Simulation summary

According to B3LYP-D4/C-PCM, the fifth transition state in the aqueous cleavage of the Si-O bond of SiF3-OHf(OH)3 (a cluster model of a silicate of Hf) by water (helped by H3PO4) (3 further explicit waters, etchant at 1 mol/L, associative path; at this point: Si-O breaks) has an interatomic distance r(Si-O) for the bond to the departing group of 2.499 angstrom and a magnitude of the unstable-mode frequency of 92 cm⁻¹.
At the r²SCAN level, a Zn atom (bonded to 4 O at 1.95 to 2.11 Å) in amorphous In-Ga-Zn oxide (In:Ga:Zn = 1:2:1) (defect-free, quenched sample 6) (remark: such values missed their lab check; a learned potential made the glass) shows a ⁶⁷Zn quadrupole coupling constant (C_Q) of 25.7 MHz and an electric-field-gradient (EFG) asymmetry η of 0.38.
At the r2SCAN molecular dynamics level, one impact of a neutral 25 eV Ar atom on Si(100)-(2×1), with one Br on each dimer atom (incident along the normal, aimed at a point 0.1 Å from the middle of the widest gap between the top atoms, on a line that passes 1.90 Å from Si 1.2 Å below the top and 0.15 Å from Si 2.5 Å below the top, slab at 0 K, depths below the host's highest atom, negative above it) (remark: one trajectory, not a mean) shows a kinetic energy of the target slab 37.5 fs into the simulation of 0.32 eV, a kinetic energy of the target slab 43.6 fs into the simulation of 0.38 eV, a kinetic energy of the target slab 62.7 fs into the simulation of 6.95 eV, a kinetic energy of the target slab 75.9 fs into the simulation of 13.89 eV, a kinetic energy of the target slab 241.4 fs into the simulation of 5.76 eV and a kinetic energy of the target slab 400 fs into the simulation of 3.66 eV.
At the HSE06 ΔSCF on r2SCAN geometries level, the Y-C pair (Y_Al–C_Al) in α-alumina (charge -1, atom: Y with 7 O at 1.97 to 2.88 Å, part of the defect) (remark: such values missed their lab check, which had only other elements) shows an Y 3d BE shift referenced to the yttrium-on-aluminum defect with charge 0 of -0.55 eV.
At the HSE06 on r2SCAN geometries level, an O atom (bonded to 2 In and 1 Ga at 1.85 to 2.21 Å) in amorphous In-Ga-Zn oxide (In:Ga:Zn = 3:1:1) (defect-free, quenched sample 7) (remark: such values missed their lab check; a learned potential made the glass) shows a ¹⁷O QCC (C_Q) of 4.39 MHz.
At the HISS level, an O vacancy near the interface of amorphous SiO2 on β-Ga2O3(-201) (1.7 Å into the β-Ga2O3 from interface 1, total charge 0, reaction: the O vacancy + H2 → 2 H on its cations) (remark: one path at one site in one model; not checked against measurements) shows an energy barrier from the initial state to the transition state of 0.93 eV, a reverse energy barrier of 2.32 eV and a ΔE = E_final − E_initial of -1.39 eV.
According to HSE06 on r2SCAN geometries, an In atom (bonded to 6 O at 2.07 to 2.37 Å) in amorphous In2O3 (sample 6, generated by quenching, no defect introduced) (remark: such values missed their lab check, which had only other elements; a learned potential made the glass) has a ¹¹⁵In C_Q of -129 MHz.
According to r²SCAN, Ti on Nb's site in Nb2N in P-31m has a local magnetic moment on Ti of 0 μB, an Ω_rel of -2.0 Å³ and a minimum Ti-N distance of 2.12 angstrom.